First-principles data

| Crystal | Symmetry | System | Method | Electron affinity [eV] |
|---|---|---|---|---|
| AgSbS2 (001) | P2/c | 5.4 Å thick film | r2SCAN | 4.15 |